Simulation summary

According to GGA-PBEsol, Hf randomly substituted for Al in Al3Hf in I4/mmm, #139 (D0₂₂ structure, 6.2 defects per 100 lattice sites, i.e. 8% of the Al sublattice) has a density of 7.09 g/cm³ and a volume change from the perfect crystal with as many sites (uncertain by 0.5 points or more) of 2.8 %.

According to r2SCAN+rVV10, germanium-doped tetragonal ZrO2 (space group P42/nmc) with clustered, neighbouring dopants occupying 12.5% of the cation sites (fully relaxed Zr28Ge4O64 supercell) has a density of 6.042 g/cm³ and an effective polar phonon frequency of 241 cm-1.

According to GGA-PBEsol, randomly placed Si atoms on Ti sites in TiSi2 in Cmcm (3.0 per 100 lattice sites, or 9% of the Ti sites) (remark: many defects may have changed form on relaxing) has a density of 4.02 g/cm³ and a volume change from the perfect crystal with as many sites (uncertain by 0.5 points or more) of 0.9 %.

At the r2SCAN+rVV10 level, Sr-doped m-ZrO2 (P21/c), 3.12 cat% Sr, with 1.56% compensating O vacancies (in-plane lattice fixed to the polar phase's (001) plane at -3% biaxial strain, most stable orientation of this phase, one Zr31SrO63 special quasirandom structure) shows a density of 6.022 g/cm³ and an effective polar phonon frequency of 366 cm-1.

According to GGA-PBEsol, Al randomly substituted for Ta in tantalum in Im-3m, #229 (12.0 for every 100 atomic sites of the perfect crystal) has a density of 15.6 g/cm³ and a volume change from the perfect crystal with as many sites (uncertain by 0.5 points or more) of -1.2 %.

According to r2SCAN+rVV10, cation-anion co-doped m-HfO2 (P21/c), Sc on 6.25% of cation sites, F on 3.12% of anion sites (fully relaxed, single Hf30Sc2O62F2 SQS) has a density of 9.802 g/cm³ and an effective polar phonon frequency of 347 cm-1.

At the r2SCAN+rVV10 level, t-ZrO2:Zn (P42/nmc) with 9.38% Zn on the cation sublattice and 4.69% charge-compensating V_O on the O sublattice (fully relaxed, single Zr29Zn3O61 SQS) (remark: the tetragonal cell is distorted, and is tetragonal only on average) shows a density of 5.919 g/cm³ and an effective polar phonon frequency of 276 cm-1.

At the rev-vdW-DF2 level, solid Ga(NMe3)H3 (molecular crystal, space group R3) shows a density of 1.394 g/cm³, a lattice constant a of 9.097 Å, a lattice constant c of 6.575 Å and a lowest optical phonon wavenumber at Γ of 67 cm-1.

According to r2SCAN+rVV10, polar orthorhombic (Pca21) HfO2 with Al on 12.5% of the cation sites and compensating vacancies on 3.12% of the O sites ((001) film at 0% biaxial strain, one quasi-random Hf28Al4O62 cell) (remark: a more distorted form of the stress-free polar phase is lower) has a density of 9.649 g/cm³ and an effective polar phonon frequency of 283 cm-1.

At the r2SCAN+rVV10 level, wurtzite AlN with Be on 18.8% of the cation sites and compensating vacancies on 6.25% of the N sites (stress-free, one quasi-random Al39Be9N45 cell) shows a density of 3.016 g/cm³, an effective polar phonon frequency (perpendicular to c) of 671 cm-1 and an effective polar phonon frequency (along c) of 618 cm-1.

At the r2SCAN+rVV10 level, wurtzite Al0.75Sc0.25N with Zr on 6.25% of the cation sites and compensating vacancies on 2.08% of the cation sites ((0001) film at +3% biaxial strain, one quasi-random Al32Sc12Zr3N48 cell) shows a density of 3.484 g/cm³, an effective polar phonon frequency (perpendicular to c) of 571 cm-1 and an effective polar phonon frequency (along c) of 299 cm-1.

According to GGA-PBEsol, randomly placed interstitial O atoms in NbSi2 in P6222 (12.2 per 100 lattice sites) has a density of 5.48 g/cm³ and a volume change from the perfect crystal with as many sites (uncertain by 0.5 points or more) of 8.4 %.

According to r2SCAN+rVV10, monoclinic (P21/c) Hf0.5Zr0.5O2 with La on 6.25% of the cation sites, Si on 3.12% of the cation sites and compensating vacancies on 1.56% of the O sites (stress-free, one quasi-random Zr15Hf14La2SiO63 cell) has a density of 7.579 g/cm³ and an effective polar phonon frequency of 320 cm-1.

At the GGA-PBEsol level, a-Cu80Al20 (formed by rapid cooling of the melt) (remark: one sample is partly crystalline; a learned potential made the glass) shows a density of 7.68 g/cm³.

According to r2SCAN+rVV10, the monoclinic P21/c phase of ZrO2 with 3.12 cat.% Sn and an uncompensated O-vacancy site fraction of 1.56% (fully relaxed, single Zr31SnO63 SQS) has a density of 5.871 g/cm³ and an effective polar phonon frequency of 342 cm-1.

According to GGA-PBEsol, random vacancies on the W sublattice of tungsten carbide in P-6m2, #187 (11.8 defects per 100 lattice sites, i.e. 24% of the W sublattice) (remark: some light atoms bonded to each other; not fully relaxed) has a density of 12.6 g/cm³ and a volume change from the perfect crystal with as many sites (uncertain by 0.5 points or more) of -2.3 %.